First-principles data

Calculations on Ca₂Cu₃ (P3̄m1, no. 164) with r²SCAN yield a density of states N(E) averaged over approximately EF ± 0.2 eV of 0.493 states/eV per atom. Calculations on a Ge₂Sc(001) slab (Cmcm, no. 63) (t_film = 3.8 Å) with GGA-PBEsol yield a density of states N(E) averaged over approximately EF ± 0.2 eV of 0.253 states/eV per atom. With rMS-RPBEl, we obtain for Ti3Rh2Pd (P4/mmm) a density of states N(E) averaged over approximately EF ± 0.2 eV of 1.242 states/eV per atom. With r²SCAN, we obtain for IrCoNiAl3 (Amm2) a density of states N(E) averaged over approximately EF ± 0.2 eV of 0.253 states/eV per atom, a DOS spin polarization near EF of 39.29 % and a largest single-site spin moment (m_max) of 1.088 Bohr magnetons. With r2SCAN+D3(BJ)-ATM, we obtain for the (110) surface of TiV2 (I4/mmm) (8.6 Å film) a density of states N(E) averaged over approximately EF ± 0.2 eV of 1.467 states/eV per atom. With GGA-PBEsol, we obtain for an AgCuSr(112̄0) slab (P6̄m2, no. 187) (t_film = 11.2 Å) a density of states N(E) averaged over approximately EF ± 0.2 eV of 0.406 states/eV per atom. With GGA-PBEsol, we obtain for the (110) surface of ScZr4Ru5 (P4/mmm) (4.6 Å film) (remark: doubtful) a density of states N(E) averaged over approximately EF ± 0.2 eV of 0.803 states/eV per atom. With HSE, we obtain for an Au₂Nb₂V(001) slab (I4/mmm, no. 139) (t_film = 15.2 Å) a density of states N(E) averaged over approximately EF ± 0.2 eV of 0.594 states/eV per atom. Calculations on a film, in (100) orientation, of Pt₄Rh₄Ru (slab thickness of about 8 Å, indexed in the ordered cell, Pt atoms nearest the surface replaced with Pd) with HSE yield a density of states N(E) averaged over approximately EF ± 0.2 eV of 0.753 states/eV per atom. With r²SCAN, we obtain for a (001) film of Mn4GeS8 (about 14 Å thick (on the ordered crystal's own axes)) a density of states N(E) averaged over approximately EF ± 0.2 eV of 0.231 states/eV per atom, a DOS spin polarization near EF of 73.84 % and a largest single-site spin moment (m_max) of 2.982 Bohr magnetons. With HSE, we obtain for an As₂IrSc₆(101̄0) slab (P6̄2m, no. 189) (t_film = 12.6 Å) a density of states N(E) averaged over approximately EF ± 0.2 eV of 0.671 states/eV per atom. With GGA-PBEsol, we obtain for an AuMgY₂(110) slab (P4/mmm, no. 123) (t_film = 12.9 Å) a density of states N(E) averaged over approximately EF ± 0.2 eV of 0.979 states/eV per atom.